Simulation summary

Q: What does DFT (PBEsol) give for HoNa2RbBr6 (C2)?
A: The magnitude ratio of negative to positive mode contributions to the CTE at 300 K (PBEsol) is 2 %.

Task: estimate the DFT (PBEsol) result for Ba$_2$INaO$_6$ (Fm$\bar{3}$m).
Answer: magnitude ratio of negative to positive mode contributions to the CTE at 300 K (PBEsol) 0.0 %

Task: estimate the DFT (PBEsol) result for brannerite-type CdO$_6$V$_2$ (C2/m).
Answer: magnitude ratio of negative to positive mode contributions to the CTE at 300 K (PBEsol) 3 %